Calculated properties

According to BEEF-vdW on rev-vdW-DF2 geometries, an ordered monolayer of the phosphonic acid C12H24F3O3P (R-PO(OH)2 → RPO3H* + ½ H2, R = 12,12,12-trifluorododecyl) on unmodified nickel (111) (coverage 3.85 molecules nm⁻², 1 per surface cell) (remark: not checked against measurements; uncertain by about 0.2 μB) has a ΔM<sub>spin</sub> of the FM slab upon adsorption of 0.2 μB per molecule.